Computed values

r2SCAN + transition-state theory gives H interstitial in 1:3:6 (In:Ga:Zn) amorphous In-Ga-Zn oxide (154-atom sample no. 7) (remark: a learned potential made the glass; not checked against measurements) a proton/deuteron diffusivity ratio (100 °C) of 2.2, a proton/deuteron diffusivity ratio (200 °C) of 1.9 and a proton/deuteron diffusivity ratio (300 °C) of 1.7.
HSE06 on r2SCAN geometries gives an O atom (bonded to 2 Ga and 1 Zn at 1.79 to 1.94 Å) in a-Ga-Zn-O (cation ratio Ga:Zn = 2:1) (defect-free, quenched sample 8) (remark: such values missed their lab check; a learned potential made the glass) a ¹⁷O QCC (C_Q) of 5.29 MHz.
r2SCAN+rVV10 gives a polar o-phase (Pca21) Hf₀.₅Zr₀.₅O₂ (001) film with 6 layers of metal ions and vacuum on both sides (polar axis c, Hf and Zr in alternate planes, 1×2 cell, with 2 × (OH⁻ added on the positive face and H⁺ added on the negative face), doped with 1 N for O and 1 F for O per 53 Å² cell, dopants in the middle layers) (remark: not checked against measurements) a shortest d(F–N) of 3.31 angstrom and an avg. bond-vector change (far from dopants) of 0.03 angstrom.
DD-r2SCAN + one-dimensional multiphonon theory with HSE06 coupling gives the nitrogen–tin complex (N_O–Sn_Ga) in indium gallium zinc oxide (InGaZnO₄) (space group P2/m) (with its cations ordered, on the O site with 2 Ga + 2 Zn neighbours at a mean 2.03 Å, net spin 1 μB at charge +3 and 0 μB at charge +2) (remark: one charge is never the lowest (negative U); the pair isn't bound at some charges; the repulsion is overstated; such values missed their lab check badly, and real capture can be far faster) a hole trapping cross-section at room temperature, direct multiphonon mechanism, trap charge +2 before capture of 8.1e-21 cm².
HSE06-D3(BJ)//r2SCAN+rVV10 gives the etch step (*Si)2(*SiCl)SiCl → the surface without it + SiCl2(g) (SiCl2 leaving, with its neighbour's Cl; doped with P; P in place of a subsurface Si, two bonds from the site) on (2×1) Si(100) with one chlorine atom chemisorbed on each atom of the surface dimers (1.18 nm² cell) (remark: r2SCAN+rVV10 missed its lab check on barriers; a state is metallic, and so sensitive to the k-mesh; for the first to leave a perfect terrace; for very heavy doping, and the dopant's effect is uncertain by about 0.1 eV; its electronic state is in doubt; the products lie above the transition state; the saddle covers only part of the step) an activation energy of 3.83 eV and an overall Ea (max. rise from any state to a later one, incl. desorption) of 5.04 eV.
r2SCAN ΔSCF predicts that the arsenic–gallium complex (As_Ga–Ga_As) in zinc-blende gallium monoarsenide (charge 0, atom: As with 1 Ga at 2.49 Å and 3 As at 2.49 Å, part of the defect) (remark: such values missed their lab check; one k-point can split like atoms by about 0.3 eV) has a change in arsenic 3d binding energy from its perfect-crystal value of 1.37 eV, an initial-state contribution to the As 3d core-level shift relative to the perfect crystal of 1.54 eV and a core-hole screening component of the arsenic 3d XPS chemical shift vs. the defect-free crystal of -0.17 eV.
r2SCAN+rVV10 gives the band of the symmetric Si-C stretch of CH3 bonded to Si (one mode per cell) at the reacting site after the step O-H* + SiMe3(NMe2) → O-SiMe3* + HNMe2 on hydroxyl-covered (0001) facet of hexagonal-phase La₂O₃ (10.0 OH/nm²) (1.2 nm² cell) (remark: not checked against measurements; one of several forms of this termination; the product may have lower forms) an IR intensity per cell with the field normal to the surface of 0.1 km/mol.
HSE06 gives Ge on Zr's site next to Si on Zr's site in monoclinic ZrO2 (space group P21/c) (in its lowest form at each charge) (remark: the supercell may bias an open shell's anisotropy; not checked against measurements) a lowest diagonal component of the elastic dipole tensor in its principal axes, for charge state +1 and a Fermi level at the valence band edge (positive if it swells the crystal) of -11.5 eV, a P2 (principal elastic dipole components ordered P1 ≤ P2 ≤ P3, positive = expansive), q = +1, EF = E_VBM of -7.6 eV and a largest principal elastic dipole component, q = +1, Fermi level referenced to and set at the VBM (positive sign for lattice dilation) of 2.8 eV.
harmonic transition-state theory on optB88-vdW//rev-vdW-DF2 gives the reaction CH3CH2OH* → CH3CHOH* + H* on Mo(110) precovered with 2.3 acac per nm² (1.75 nm² cell, acac: acetylacetonate) (remark: the same calculation in rev-vdW-DF2 missed its lab check on clean surfaces' barriers; the layer has a lower arrangement that the search missed; any barrier to entering the layer is left out) a common logarithm of the reaction probability per surface collision from the gas phase at 300 °C, layer blocking not included of -5.9.
r2SCAN predicts that an O atom (bonded to 1 In, 1 Ga and 1 Zn; 3.46 Å from the defect) at an O vacancy (charge 0; the missing O was bonded to 2 Ga and 1 Zn; nearest metals Ga at 1.5 Å, Zn at 1.8 Å, In at 2.5 Å, Ga at 3.0 Å and Zn at 3.2 Å) in amorphous In-Ga-Zn-O (In:Ga:Zn = 2:3:1) (remark: not checked against measurements; a learned potential made the glass; with the core hole its sign may differ) has an initial-state O 1s binding energy relative to the average for oxygen in the defect-free film of -0.35 eV and an O 1s binding energy shift in the initial-state approximation, relative to the same atom without the defect of -0.12 eV.
harmonic transition-state theory on r2SCAN+rVV10//rev-vdW-DF2 gives the reaction Si3H8* → SiH3SiHSiH3* + H* on Si-terminated MnP-type RhSi(011) (axes b < a < c) precovered with 4.4 PF3 per nm² (1.58 nm² cell) (remark: the same calculation in rev-vdW-DF2 missed its lab check on clean surfaces' barriers) a common logarithm of the reaction probability per surface collision from the gas phase at 300 °C, layer blocking not included of -5.4.
r2SCAN gives TaN (space group P-62m) (ε-phase structure, in tension along [10-10], other stresses relaxed) an initial modulus of elasticity of 461 GPa.
ωB97M-V//ωB97X-D3(BJ) gives the pre-reactive complex of the abstraction IrH(PF₃)₄ + Cl → Ir(PF₃)₄ + HCl in the gas phase (doublet) (remark: not checked against measurements; strong spin-orbit coupling is left out) an enthalpy relative to the separated reactants at 298 K of -107.2 kJ/mol.
ωB97M-V/SMD//B3LYP-D4 predicts that the second reaction intermediate of aqueous-phase cleavage of Sn(OH)-OSnOH, a SnO cluster model, at the Sn-O bond by H₂O₂ with its O-O bond preserved (3 further explicit waters, etchant at 1 mol/L, a path on which the metal first binds the new group; at this point: with the bond whole and a new group other than water on the metal) has a Wiberg bond order (WBO) of the tin–oxygen bond to the leaving group of 0.50, an IAO partial charge of the central Sn of 1.12 e and a leaving O atom charge (IAO) of -0.87 e.
r2SCAN predicts that Co at the Ir(111)/TiN(001) coincidence interface (substituting on the most compressed Ir site, one solute atom per 1.02 nm², matched at 16:11 surface cells, rotated by 4.3°, TiN strained by 3.6% and 0.3%) (remark: not checked against measurements; an idealized interface, with no sites tried inside the TiN) has an E_seg relative to a substitutional site in bulk Ir (negative if bound) of -0.13 eV.
HSE06 gives Ga_As defect near the interface between Al₂O₃ and As-terminated GaAs(001) (6.5 Å into the GaAs from interface 2, the lower As-terminated (001) face of GaAs against Al2O3, at a site bonded to 4 Ga, Fermi level at the VBM of GaAs, against α-Ga and grey As) (remark: one site in one model; not converged with the cell's size; a hybrid's energy for a metal is a doubtful reference; not checked against measurements) an E^f (q = +1) of 2.47 eV and an E^f (q = 0) of 2.43 eV.
r2SCAN predicts that the 21 non-hydroxyl O atoms (those within 4 Å of the defect) at an O vacancy holding two H (charge +2; as one H on metal and a hydroxyl; the missing O was bonded to 4 In; nearest metals In at 2.1 Å, In at 2.3 Å, In at 2.3 Å, In at 2.6 Å and Ga at 3.5 Å) in amorphous In-Ga-Zn oxide (In:Ga:Zn = 3:1:2) (remark: not checked against measurements; a learned potential made the glass; without the cell's charged background, about 0.2 eV higher per unit of positive charge) has an average initial-state O 1s BE shift vs. the same atoms in the defect-free cell of 0.14 eV.
G0W0@ωB97X-D3(BJ)//ωB97X-D3(BJ) predicts that gaseous FeCp(CO)2 (name: dicarbonyl(cyclopentadienyl)iron) (remark: not checked against measurements) has an electron binding energy of occupied level 1, numbered downward from the highest with degenerate levels taken together of 7.5 eV, an electron binding energy of occupied level 2, numbered downward from the highest with degenerate levels taken together of 7.5 eV, an electron binding energy of occupied level 3, numbered downward from the highest with degenerate levels taken together of 7.7 eV, an electron binding energy of occupied level 4, numbered downward from the highest with degenerate levels taken together of 8.3 eV, an electron binding energy of occupied level 5, numbered downward from the highest with degenerate levels taken together of 8.4 eV and an electron binding energy of occupied level 6, numbered downward from the highest with degenerate levels taken together of 9.0 eV.
PBE0-D3(BJ) on r2SCAN+rVV10 geometries gives the reaction Si-O + NH3 → Si-NH2 + H-O of one molecule with one Si-O bond in Y₂Si₂O₇ with an amorphous structure (at one 1.64 Å bond picked as typical, with the attacked Si bonded to 4 O, and the leaving O to 2 Si and 1 Y at angles of 101° and 121° to the bond) (remark: barely checked against measurements; a learned potential made the glass; other bonds change too; probably about 0.2 eV too low, to judge by coupled cluster on molecules; the search is unsure in glasses with a metal; the highest of 2 saddles) an ETS − E(lowest state of the molecule beside the bond) of 0.18 eV.
B3LYP-D4/C-PCM predicts that the second transition state for Sc–N bond cleavage in Sc(OH)₂(H₂O)-NHSc(OH)₂(H₂O) (ScN cluster model) by H₃PO₄ in aqueous solution (3 further explicit waters, etchant at 1 mol/L, a path on which the metal first binds the new group; at this point: Sc-N breaks and H transfer) has a Sc-N bond distance (bond to the leaving group) of 2.872 angstrom and a magnitude of the unstable-mode frequency of 242 cm-1.
HSE06 ΔSCF predicts that an In atom (bonded to 5 O at 2.03 to 2.25 Å; 3.2 Å from the defect's centre; 5.1 Å into the amorphous In3GaZn2O8 from the interface) at an O vacancy with added 2 H (charge +4; 2.3 Å into the amorphous In3GaZn2O8 from the interface) in a stack of amorphous Al2O3 on amorphous In3GaZn2O8 (remark: atoms' shifts narrowly missed their lab check; one small model of the interface; includes a wider rearrangement of the stack; an unsure alignment; the passivant doesn't stay bonded at the defect; the defect has rebonded away from its first site) has an EB − ⟨EB⟩ for In 3d (average taken inside the amorphous In₃GaZn₂O₈ without the defect) of 1.15 eV.
ωB97M-V/C-PCM//B3LYP-D4 predicts that the cleavage of the Ge–Ge bond in the Ge cluster model GeH₂(GeH₃)-GeH₃ by aqueous HF₂⁻ (1 further explicit water, etchant at 1 mol/L, direct path with no adduct) (remark: this method missed its lab check; a lower path may exist; with so few waters the barrier may be far off; ωB97M-V's barriers for Ge and SiGe are far above those from measured etch rates) has a free energy of activation ΔG_act (25 °C, max. rise from reactants or any prior minimum) of 147.6 kJ/mol and a log10 of the Eyring rate constant per bond (s⁻¹) at 25 °C and 1 M etchant of -13.1.
r2SCAN gives a freestanding (101̄1) thin film (t = 0.63 nm) of rhenium (Re) (space group P6₃/mmc) (6 atomic layers, both faces Re-terminated and cut 0.35 Å above the next layer) (remark: not checked against measurements) an excess energy with respect to bulk at 0 K of 1.037 eV atom⁻¹ and a surface excess energy based on nominal area at 0 K of 3.57 J/m2.
rev-vdW-DF2 gives the reaction Al(N(CH₃)₂)3F* → Al(N(CH₃)₂)2F* + N(CH₃)₂* on Al-terminated D023-ZrAl₃(110) an aluminum-nitrogen distance in the activated complex (bond being broken) of 2.71 angstrom, a magnitude of the imaginary frequency at the transition state in the rigid-slab approximation of 95 cm-1, a net atomic Bader charges summed over the adsorbate in the transition state of -1.61 e and a ΔZPE‡ (forward) of -0.06 eV.
r2SCAN+rVV10 gives zinc blende AlN with Be on 8.33% of the cation sites and Hf on 8.33% of the cation sites (stress-free, one quasi-random Al40Be4Hf4N48 cell) a mean atomic charge of Al from Bader analysis of 2.49 e, a mean atomic charge of Hf from Bader analysis of 2.29 e, a mean atomic charge of Be from Bader analysis of 1.73 e and a mean atomic charge of N from Bader analysis of -2.41 e.
harmonic transition-state theory on RPBE//rev-vdW-DF2 predicts that the reaction SiH3CH3* → CH3* + SiH3* on Si-terminated IrSi(011) (axes b < a < c) precovered with 7.6 Si per nm² (1.57 nm² cell) (remark: the surface itself rearranges) has a log10 kb (s⁻¹ per site, unit coverages) at 300 °C of -9.5 and a log10 of the reaction probability per incident gas molecule at 300 °C of -20.1.
DD-r2SCAN predicts that the calcium–hydrogen complex (Ca_Ga–Hᵢ) in β-gallia (on the Ga site with 6 O neighbours at a mean 2.00 Å, net spin 1 μB at charge +1 and 0 μB at charge 0) (remark: such values missed their lab check) has an Eem^vert (e⁻ capture, initial q = +1) of 2.82 eV and a vertical absorption energy for exciting an electron from the defect at charge 0 to the conduction band of 5.49 eV.
RPBE predicts that Si_W-V_W pair in tungsten silicide (WSi₂) (space group I4/mmm) (remark: the same calculation in r2SCAN missed its lab check on diffusion in compounds; a lower path may exist; may not be converged with the cell's size) has a sum of defect formation energy and basal-plane migration barrier, stoichiometric crystal at 300 °C of 9.36 eV and an Ea of diffusion along [001], formation energy included, stoichiometric material at 300 °C of 11.26 eV.
DD-PBE0 on HSE06 geometries predicts that vanadium at the silicon position in sinoite (disilicon dinitride oxide) (charge -1, spin 1, about C1 symmetry, nucleus: Si with 1 O at 1.63 Å and 3 N at 1.68 to 1.74 Å, 3.06 Å from the atom with the most spin) (remark: the isotropic part lacks core polarization) has an A_iso(²⁹Si) of -13.1 MHz and an anisotropic ²⁹Si hyperfine constant b (A∥ = a + 2b) of -0.97 MHz.
PBEsol predicts that the band of the O-H stretch of hydrogen-bonded OH bonded to Si (the 2nd highest in wavenumber of 3 such; one mode per cell) at the reacting site after the step O-SiMe3* + Sn(NMe2)4 → O-Sn(NMe2)3* + SiMe3(NMe2) (earlier: SiMe3(NMe2) binds at O-H and loses NMe2 as HNMe2) on α-cristobalite SiO2(101) with 4.9 single silanols per nm² (1.6 nm² cell) (remark: such values missed their lab check in r2SCAN+rVV10; the product may have lower forms) has a harmonic vibrational frequency of 2834 cm-1.
r2SCAN predicts that interstitial Br in TiSi2 (space group Cmcm) (Br takes a site of Si and pushes that atom out, under 1 bar of Br2, if no compound forms) (remark: not checked against measurements; the lowest interstitial has a host atom off its site, which may take a high barrier to reach) has a log₁₀ solubility of Br (Br/host atomic ratio) at 100 °C of -104.3, a log₁₀ solubility of Br (Br/host atomic ratio) at 400 °C of -59.9 and a log₁₀ solubility of Br (Br/host atomic ratio) at 800 °C of -39.2.
r2SCAN gives an O atom (bonded to 4 In at 2.06 to 2.23 Å) in amorphous In-Ga-Zn-O (In:Ga:Zn = 4:1:1) (defect-free, quenched sample 6) (remark: such values missed their lab check; a learned potential made the glass) a ¹⁷O QCC (C_Q) of 2.24 MHz and an electric-field-gradient (EFG) asymmetry η of 0.84.